{"formula": "NaSr(BF4)(SO4)", "sg": "Pmmn", "case": "(120) slab", "xc": "r2SCAN", "surface energy [J/m²]": 0.31}
{"formula": "KCa4Co8GaGe7", "sg": "I4mm", "xc": "r2SCAN+rVV10", "computed band gap [eV]": 0.00}
{"formula": "Sc2TiN3", "sg": "C2/m", "xc": "r2SCAN", "volume [Å³ per atom]": 10.6}
{"formula": "zinc metatitanate", "sg": "Imma", "xc": "r2SCAN+U", "shear modulus [GPa]": 57, "Young's modulus [GPa]": 154}
{"formula": "Na3SF", "sg": "Pm-3m", "xc": "r2SCAN", "formation energy [eV per atom]": -1.90}
{"formula": "BiSbSe3", "sg": "P21/c", "xc": "HSE06", "computed band gap [eV]": 1.33}
{"formula": "sodium bismuth sulfide", "sg": "C2/m", "xc": "r2SCAN+rVV10", "shear modulus [GPa]": 32, "Young's modulus [GPa]": 79}
{"formula": "InSiSe3", "sg": "P-31m", "xc": "r2SCAN+rVV10", "binding energy of a hydrogen-like donor [meV]": 14.6, "orbital radius of a hydrogen-like donor [Å]": 40.3, "static permittivity that screens a point charge": 12.4}